DFT results

Q: What does LC-ωPBE give for a selenium-on-sulfur substitution (site 3 of 4) in triclinic Cd5HgS4Te2 [P1, No. 1] (1 in 16)?
A: The calculated widest band gap in the vicinity of the Fermi level is 5.627 eV and the calculated HOMO-LUMO gap is 5.627 eV.